DFT results

1. monoclinic iridium platinum silicide IrPt3Si4 [Pm], sheared by +4.5% between the [001] and [010] axes: GGA-PBEsol near-Fermi-level density of states (DOS, window half-width ≈ 0.2 eV) 0.248 states/eV per atom